DFT results

NbHfSeSTe2, 2D form, uniaxial strain of +4.8% in the sheet plane, transverse to the shortest primitive vector, no Poisson relaxation by GGA-PBEsol → WF 4.82 eV
PbTiPBr, 2D form, at the lattice parameters of ZrPbPBr by DFT-LDA (remark: doubtful) → WF 4.54 eV
PbHfNP, sheet by r2SCAN meta-GGA (remark: doubtful) → WF 4.71 eV
SbVSe4, 2D form, uniaxial strain ε_yy = +1.6%, y in-plane and ⊥ shortest lattice vector by HSEsol (remark: doubtful: this k-mesh is coarse for a metal) → WF 5.77 eV
TiReS4, sheet by GGA-PBEsol → WF 5.84 eV
TaIrTe4, sheet, -0.5% biaxial strain in its plane by GGA-PBEsol → WF 4.40 eV
GeBiInTe4, sheet, +2.4% uniaxial strain along a shortest lattice vector, other dimensions held by PW91 (remark: doubtful) → WF 5.04 eV
SnWS4, sheet by optB88-vdW → WF 5.66 eV
TaS2, 2D form, in-plane ε_xx = ε_yy = +2.4% by GGA-PBEsol → WF 6.02 eV
IrO2, sheet, +1% biaxial strain in its plane by r2SCAN meta-GGA → WF 6.67 eV
ZrSnSe4, sheet, -1.5% biaxial strain in its plane by revPBE → WF 5.72 eV
AsGaSe2Te, 2D form by DFT-LDA (remark: doubtful) → WF 5.45 eV
MoTaS4, 2D form by GGA-PBEsol → WF 5.98 eV
SnTiSe4, 2D form by PW91 → WF 5.88 eV
TaSnS4, sheet, +2.4% biaxial strain in its plane by r2SCAN meta-GGA → WF 5.77 eV
MnPS3, 2D form by r2SCAN meta-GGA (remark: doubtful) → WF 4.52 eV